{"formula": "Pt10PbGe", "sg": "Pmmm, No. 47", "xc": "DFT-PBEsol", "lowest optical-branch frequency at the BZ center (negative for an imaginary mode) [cm-1]": 35.70}
{"formula": "Pt2NiAgAl8", "sg": "P2/m, No. 10", "xc": "MACE-MPA-0 (machine-learned potential)", "lowest optical-branch frequency at the BZ center (negative for an imaginary mode) [cm-1]": 45.77}
{"formula": "Mn2N", "sg": "P6_3/mmc, No. 194", "xc": "HISS", "lowest optical-branch frequency at the BZ center (negative for an imaginary mode) [cm-1]": 140.8}
{"formula": "SrPdCuAsSb", "sg": "P4/nmm, No. 129", "xc": "DFT-PBEsol", "lowest optical-branch frequency at the BZ center (negative for an imaginary mode) [cm-1]": 39.77}
{"formula": "SrCu4Sn", "sg": "F-43m, No. 216", "xc": "PET-OMAD-S (machine-learned potential)", "lowest optical-branch frequency at the BZ center (negative for an imaginary mode) [cm-1]": 101.4}
{"formula": "MgCo2O3", "sg": "C2/m", "xc": "PET-OMat-S (machine-learned potential)", "lowest optical-branch frequency at the BZ center (negative for an imaginary mode) [cm-1]": 176.9}
{"formula": "CdRhTe", "sg": "F-43m, No. 216", "xc": "DFT-PBEsol", "lowest optical-branch frequency at the BZ center (negative for an imaginary mode) [cm-1]": 123.0}
{"formula": "ZrTaNb6", "sg": "Amm2", "xc": "MACE-MPA-0 (machine-learned potential)", "lowest optical-branch frequency at the BZ center (negative for an imaginary mode) [cm-1]": 94.86}
{"formula": "MnInSi", "sg": "Pnma", "xc": "DFT-PBEsol", "lowest optical-branch frequency at the BZ center (negative for an imaginary mode) [cm-1]": -53.66}
{"formula": "cubic Na3SbSe4", "sg": "I-43m", "xc": "DFT-PBEsol", "lowest optical-branch frequency at the BZ center (negative for an imaginary mode) [cm-1]": 59.76, "birefringence Δn (ne − no)": 0.000}
{"formula": "NaRa2ReO6", "sg": "Fm-3m", "xc": "PET-MAD-S 1.6 (machine-learned potential)", "lowest optical-branch frequency at the BZ center (negative for an imaginary mode) [cm-1]": 78.23}
{"formula": "Mn2RuAuSb2", "sg": "P-4m2, No. 115", "xc": "MACE-MPA-0 (machine-learned potential)", "lowest optical-branch frequency at the BZ center (negative for an imaginary mode) [cm-1]": 69.73}
{"formula": "V5MoSi2", "sg": "P-4m2", "xc": "PET-OMat-S (machine-learned potential)", "lowest optical-branch frequency at the BZ center (negative for an imaginary mode) [cm-1]": 165.2}
{"formula": "Pu", "sg": "Fddd, No. 70", "case": "+1.2% isotropic strain within the (010) plane", "xc": "MACE-MPA-0 (machine-learned potential)", "lowest optical-branch frequency at the BZ center (negative for an imaginary mode) [cm-1]": 128.0}
{"formula": "ordered CuIn0.5Al0.5O2", "sg": "P2/m, No. 10", "case": "1.5 GPa", "xc": "DFT-PBEsol", "lowest optical-branch frequency at the BZ center (negative for an imaginary mode) [cm-1]": 53.82}
{"formula": "WRh2", "sg": "I4/mmm, No. 139", "xc": "HSE12s", "lowest optical-branch frequency at the BZ center (negative for an imaginary mode) [cm-1]": 139.3}
{"formula": "BaCo3Ni2", "sg": "P6/mmm, No. 191", "xc": "DFT-PBEsol", "lowest optical-branch frequency at the BZ center (negative for an imaginary mode) [cm-1]": 86.73}
{"formula": "Sr2ScAgO6", "sg": "Fm-3m, No. 225", "xc": "MACE-MPA-0 (machine-learned potential)", "lowest optical-branch frequency at the BZ center (negative for an imaginary mode) [cm-1]": -149.1}
{"formula": "Cr3Fe", "sg": "P6_3/mmc, No. 194", "xc": "PET-OMat-S (machine-learned potential)", "lowest optical-branch frequency at the BZ center (negative for an imaginary mode) [cm-1]": -125.8}
{"formula": "MgCu2I4", "sg": "I-42m", "xc": "DFT-PBEsol", "lowest optical-branch frequency at the BZ center (negative for an imaginary mode) [cm-1]": 48.08, "one-third of the trace of the high-frequency dielectric tensor": 5.117, "zero-frequency electronic refractive index (directional average)": 2.262}
{"formula": "Ta3Hf4", "sg": "I4/mmm, No. 139", "xc": "MACE-MPA-0 (machine-learned potential)", "lowest optical-branch frequency at the BZ center (negative for an imaginary mode) [cm-1]": 50.44}
{"formula": "ordered Cs0.75Na0.25Se", "sg": "Immm, No. 71", "xc": "SevenNet-l3i5 (machine-learned potential)", "lowest optical-branch frequency at the BZ center (negative for an imaginary mode) [cm-1]": 23.51}
{"formula": "CaLi4Sb2", "sg": "R-3m, No. 166", "xc": "SevenNet-0 (machine-learned potential)", "lowest optical-branch frequency at the BZ center (negative for an imaginary mode) [cm-1]": 55.52}
{"formula": "PtAuBi2", "sg": "P-3m1", "xc": "DFT (LDA)", "lowest optical-branch frequency at the BZ center (negative for an imaginary mode) [cm-1]": 68.84}
{"formula": "Ga6BP6Sb", "sg": "R3m, No. 160", "xc": "PET-OMat-S (machine-learned potential)", "lowest optical-branch frequency at the BZ center (negative for an imaginary mode) [cm-1]": 35.81}
{"formula": "BaHg2P2", "sg": "P-3m1, No. 164", "xc": "PET-MAD-S 1.6 (machine-learned potential)", "lowest optical-branch frequency at the BZ center (negative for an imaginary mode) [cm-1]": 45.29}
{"formula": "Ba2Mg6In", "sg": "P-3m1, No. 164", "xc": "DFT-PBEsol", "lowest optical-branch frequency at the BZ center (negative for an imaginary mode) [cm-1]": 56.42, "reflectivity at 589 nm [%]": 69.27, "index of refraction at 589 nm": 1.735, "Im(ñ) at 589 nm": 3.886, "index of refraction at 193 nm": 0.309, "Im(ñ) at 193 nm": 1.323}
{"formula": "NaNbO3", "sg": "Pm-3m", "case": "at 8 GPa", "xc": "DFT-PBEsol", "lowest optical-branch frequency at the BZ center (negative for an imaginary mode) [cm-1]": -152.6}
{"formula": "ordered In0.8Ga0.2As0.8P0.2", "sg": "R3m, No. 160", "xc": "PET-OMAD-S (machine-learned potential)", "lowest optical-branch frequency at the BZ center (negative for an imaginary mode) [cm-1]": 31.20}
{"formula": "CaPdMn", "sg": "Imma, No. 74", "xc": "SevenNet-0 (machine-learned potential)", "remark": "not the ground state", "lowest optical-branch frequency at the BZ center (negative for an imaginary mode) [cm-1]": 70.87}
{"formula": "V5ZnC2", "sg": "Immm, No. 71", "xc": "DFT-PBEsol", "lowest optical-branch frequency at the BZ center (negative for an imaginary mode) [cm-1]": 147.4}
{"formula": "Ga6P2AsSb3", "sg": "P3m1, No. 156", "xc": "PET-MAD-S 1.6 (machine-learned potential)", "lowest optical-branch frequency at the BZ center (negative for an imaginary mode) [cm-1]": 34.42}